Simulation summary

H2O + SiH(GeH3)(SiH3)2 → Si(OH)(GeH3)(SiH3)2 + H2 (in water), un-ionized molecules at 1 M in pure water, without explicit solvation by LC-ωPBE-D3(BJ)/SMD//B3LYP-D4 (remark: checked against only a few measurements) => ΔG_rxn at 25 °C -31.5 kJ mol⁻¹